Simulation summary

- reaction AlH2(N(CH3)3)* → AlH(N(CH3)3)* + H* on Al-terminated γ-TiAl(110): rev-vdW-DF2 breaking Al-H bond distance at the TS 2.36 angstrom, imaginary frequency of the transition state (magnitude, rigid slab) 27 cm^-1, Bader charge on the adsorbate in the transition state (net) -1.21 e, change in forward activation energy on including zero-point energy -0.03 eV
- reaction Ni(tmeda)Cl* + AlH(CH3)2Cl* → NiH(tmeda)Cl* + Al(CH3)2Cl* on Al/Ni-terminated NiAl(110), tmeda: tetramethylethylenediamine: rev-vdW-DF2 (remark: an earlier saddle may be higher; further bonds break past the saddle) breaking Al-H bond distance at the TS 2.43 angstrom, r(Ni···H) of the newly forming bond in the transition structure 2.28 angstrom, imaginary frequency of the transition state (magnitude, rigid slab) 196 cm^-1, Bader charge on the adsorbate in the transition state (net) -1.51 e, change in forward activation energy on including zero-point energy -0.07 eV
- reaction AlH3Cl* + CoCl* → AlH2Cl* + CoHCl* on the Al/Co-terminated CoAl(110) surface: rev-vdW-DF2 breaking Al-H bond distance at the TS 2.75 angstrom, r(H···Co) of the newly forming bond in the transition structure 1.98 angstrom, imaginary frequency of the transition state (magnitude, rigid slab) 951 cm^-1, Bader charge on the adsorbate in the transition state (net) -0.72 e, change in forward activation energy on including zero-point energy -0.05 eV